DFT results

revTPSS run on AsIn4P2Sb [I-42m] finished: calculated E_gap (HOMO-LUMO) = 0.039 eV